Calculated properties

Al4AsBi3 (space group P-4m2), in the Al4AsSb3 lattice
functional: PBE0
calculated minimum direct band gap: 1.542 eV

Ta2RhAl5 (space group P4/mmm)
functional: PBEsol
volume: 15.5 Å³ per atom

WRuN (space group R3m)
functional: PBEsol
remark: doubtful: the cell is unstable against strain in DFT
elastic constant C11: 528.6 GPa
elastic constant C12: 207.6 GPa
elastic constant C13: 227.5 GPa
elastic constant C33: 573.3 GPa
elastic constant C44: -22.33 GPa

TiSi2C3 (space group I-4m2), under biaxial strain of +3% in the (001) plane, other dimensions fixed
functional: PET-OMat-S (machine-learned potential)
ΔE vs. the undeformed cell: 25.39 meV/atom
average in-plane stress (σxx + σyy)/2 (tensile > 0): 11.16 GPa